DFT results

| compound | space group | functional | net magnetic moment excluding 4f moments [μB per formula unit] |
|---|---|---|---|
| Sr2SmCu2TaO8 | P4/mmm | r2SCAN+U | 0.00 |